HSE06 run on InRh3(100) surface in Pmmn, 6.8 Å slab finished: DOS within ~0.2 eV of E_F = 0.818 states/eV per atom
SevenNet-0 (machine-learned potential) run on Al4AsP3 in Pm-3m finished: K_0 = 113 GPa
r2SCAN run on La2Sr(110) surface in I4/mmm, 5.3 Å slab finished: mean nearest-neighbor separation = 3.634 Å, separation of the film's two opposite outermost atomic planes = 3.390 Å, minimum interatomic distance = 3.427 Å
r2SCAN run on ZrBi2Ag2O4Se2 in I4/mmm finished: cell parameter a = 3.832 Å, lattice parameter c = 24.93 Å, volumetric mass density = 8.592 g/cm³, mean nearest-neighbor separation = 2.455 Å, average distance from Ag to its 8 nearest neighbors = 2.742 Å
PBEsol run on Ni4Zr3Si2 in P-62m finished: cell volume per atom = 14.5 A^3/atom
mBEEF run on KSrRhH6 in F-43m finished: computed minimum vertical band gap = 3.808 eV
LDA run on Al5IrHf in P4/mmm, point defect Ta_Hf, 1-in-4 replacement (remark: doubtful: it includes the strain energy of another functional's geometry) finished: substitution energy E_sub = 1.21 eV
r2SCAN run on AgCo3 in P-6m2 finished: longitudinal wave velocity of the polycrystalline aggregate = 5.129 km s⁻¹, transverse acoustic velocity v_T in polycrystalline form = 2.561 km s⁻¹, Debye temperature Θ_D from the average sound velocity = 368.2 K
HSE06 run on SnAuPd3(001) surface in C2/c, 4.6 Å slab (remark: doubtful: it includes the strain energy of another functional's geometry) finished: surface formation energy = 1.04 J/m^2
rVV10 run on chromium selenide bromide (CrSeBr) in P3m1, point defect V_Cr^{0}, supercell of 27 atoms finished: computed largest E_g near the Fermi energy = 0.292 eV, computed occupied-unoccupied gap = 0.000 eV
HSE06 run on Ga4Pd4Y3 in C2/m, point defect Sn_Ga, 1-in-12 replacement finished: DOS within ~0.4 eV of E_F = 0.444 states/eV per atom
r2SCAN run on ZnAgTe2, (110) film, ca. 9 Å thick finished: DOS within ~0.2 eV of E_F = 0.597 states/eV per atom
M08-SO run on OsK2Cs2O4 in C2/m, point defect In_Os, 1-in-4 replacement finished: total magnetic moment per cell = 5 Bohr magnetons, maximum atom-resolved spin moment = 1.523 Bohr magnetons
PBEsol run on SnGaMg5 in P4/mmm, point defect Al_Ga, 1-in-8 replacement finished: substitution energy E_sub = 0.69 eV
r2SCAN-L run on gallium-III finished: computed electronic band gap = 0.00 eV; vs expt.: Ga (Cmce): band gap 0 eV (a metal, no gap)
rev-vdW-DF2 run on AlGaIn4Sb6 in C2 (remark: doubtful: it includes the strain energy of another functional's geometry) finished: formation enthalpy = 0.04 eV atom⁻¹
r2SCAN+D3(BJ) run on ZrSn2S2Se4 in Cm, sheet, 2 layers (remark: doubtful) finished: electron affinity χ = 5.73 eV
HSE06 run on Hg2K2SO3Cl4 in P21/m finished: computed largest E_g near the Fermi energy = 3.623 eV, computed occupied-unoccupied gap = 3.623 eV
r2SCAN+rVV10 run on Mo3Co3Al2 in R32, (10-10) surface, 4.0 Å film (remark: doubtful: it includes the strain energy of another functional's geometry) finished: surface formation energy = 2.58 J/m^2
HSE06 run on cadmium telluride (CdTe) in Pnma, (010) face, 9.5 Å slab finished: surface formation energy = 0.16 J/m^2
PET-OMat-S (machine-learned potential) run on MAX-phase GaTa2C, point defect Zn_Ga, 1-in-8 replacement finished: substitution energy E_sub = 0.52 eV
HISS run on Ni4MgP2 in P42/mnm, point defect Ni_Mg^{0}, supercell of 28 atoms finished: DOS within ~0.4 eV of E_F = 0.357 states/eV per atom
rev-vdW-DF2 run on Mn3Fe2Co3 in Pmm2 (remark: doubtful) finished: DOS within ~0.4 eV of E_F = 1.313 states/eV per atom, electron spin polarization in an energy window around E_F = 11.31 %, maximum atom-resolved spin moment = 1.120 Bohr magnetons
MACE-MPA-0 (machine-learned potential) run on Ba2MgAs2 in Cmc21, (100) surface, 4.5 Å film finished: surface formation energy = 0.50 J/m^2